First-principles data

We ran HSE06 hybrid DFT on V_Al–H_i in alpha-Al2O3 (charge -1, spin 1/2, about C1 symmetry, nucleus: Al with 6 O at 1.85 to 1.97 Å, 3.99 Å from the atom with the most spin) and found that its e²qQ/h of ²⁷Al is 2.72 MHz, its quadrupole asymmetry parameter is 0.63, its integrated spin magnetization in the atom's Voronoi volume is 0.006 electrons, its s-orbital spin population in the atom's PAW sphere is 0.001 electrons, its site-projected net spin of p character (PAW sphere) is 0.003 electrons and its d-orbital spin population in the atom's PAW sphere is 0.002 electrons.